Formula	System	Method	Remark	Zero-point correction to the activation barrier (from the adsorbed state) [eV]	Zero-point correction to the transition-state energy (relative to the separated reactants) [eV]	Zero-point correction to the adsorption energy before reaction [eV]	Zero-point correction to the reaction energy (from the separated reactants to the separated products) [eV]
SiO₂ (amorphous) with 2.1 × 10¹⁴ OSiMe3/cm² and 2.1 × 10¹⁴ OH/cm²	etch step (*O)3Si(OSi(CH3)3) + H2O(g) → (*O)3Si(OH) + Si(CH3)3(OH)(g) (H2O replacing OSi(CH3)3), Si center with Si-O distances of 1.59, 1.61, 1.65 and 1.65 Å before reaction, 1.59 Å bond cleaved, 1.45 nm² simulation cell	r²SCAN+rVV10	one patch of a glass that a learned potential made; one site of one small amorphous model	-0.08	0.00	0.07	0.07